Calculations on GeSi9 (space group No. 160) (uniaxial strain ∥ [0001]: -1.6%) with DFT-PBEsol yield an average Poisson strain of 0.299 %.

Calculations on anti-CdI2-type Ti2O with DFT (r2SCAN) yield an electronic DOS in a window of about ±0.2 eV centered on the Fermi energy of 0.321 states/eV per atom and a Fermi velocity averaged over the Fermi surface of 4.206 10⁵ m/s.